- vacant As site close to the coherent, pseudomorphic Al<sub>0.25</sub>Ga<sub>0.75</sub>As/GaAs(001) interface, depth 0.7 Å in GaAs from interface 1, 4 Ga nearest neighbours: r²SCAN (remark: one site in one model; the same calculation in HSE06 missed its lab check) thermodynamic charge transition level ε(+1/-1) referenced to the GaAs valence band maximum 0.45 eV